NaCrTiS4 (Cm, #8), at 10 GPa by TPSSh → theoretical bandgap energy 0.73 eV
calcium selenate (I4_1/amd, #141) by DFT (PBEsol) → average electron effective mass 0.53 m0
ordered AlAs0.25Sb0.75 (Pmm2, #25) by HSE06 hybrid DFT → average electron effective mass 0.22 m0
VPt (P4/mmm), -2% uniaxial strain along [001] by PET-OMat-S (machine-learned potential) (remark: without LO-TO splitting) → highest-frequency Γ mode without LO–TO splitting 221 cm⁻¹
KNa2LaI6 (R3), +1% biaxial strain in the (0001) plane by r2SCAN meta-GGA → strain along the (0001) plane normal -1.035 %
VNb2 (I4/mmm, #139) by SCAN+rVV10 → mean density of states in a window of roughly ±0.2 eV centred on E_F 1.530 states/eV per atom, Fermi-surface average of v_F 4.046 10⁵ m/s
gamma-tellurium(IV) oxide by r2SCAN meta-GGA → static dielectric constant κ 15.2; vs lab value: TeO2 (P41212): static permittivity = 23.44 (single crystal)
R-niobia, -1% uniaxial strain along [010] by r2SCAN meta-GGA → lattice parameter along the a axis 12.96 angstrom, lattice parameter b 3.785 angstrom, lattice constant c 3.985 angstrom, density 4.514 g/cm³, mean NN distance 1.851 angstrom, shortest bond length from Nb to its first coordination sphere 1.774 angstrom; vs lab value: unstrained Nb2O5 (phase not stated): density = 4.47 g/cm³ (theoretical (fully dense))
PtCuZn (I4mm, #107) by DFT (PBEsol) (remark: without LO-TO splitting) → highest-frequency Γ mode without LO–TO splitting 220 cm⁻¹
MgPtPdGe (Pmmm, #47) by optB88-vdW → mean density of states in a window of roughly ±0.2 eV centred on E_F 0.468 states/eV per atom, Fermi-surface average of v_F 6.078 10⁵ m/s
TiNb5Sb2 (P-4m2, #115) by r²SCAN+SOC → volume 18.3 A^3/atom
GeSi3 (R-3), -0.5% biaxial strain in the (0001) plane by PET-OMAD-S (machine-learned potential) → volume 18.5 A^3/atom
ZnPbF6 (R-3, #148), +1% uniaxial strain along [1-100] by HSE06 hybrid DFT → lowest q = 0 optical phonon frequency ν_opt (minus sign if imaginary) 84.86 cm⁻¹
Co2Zn2Ge (P-3m1, #164) by rMS-RPBEl → mean density of states in a window of roughly ±0.2 eV centred on E_F 0.610 states/eV per atom
Cd3Sc3Bi3SeS2 (Cm) by HSE06 hybrid DFT → E_f -0.62 eV atom⁻¹
ordered In0.5Ga0.5Sb0.75As0.25 (C2, #5) by DFT (PBEsol) → E_f -0.12 eV atom⁻¹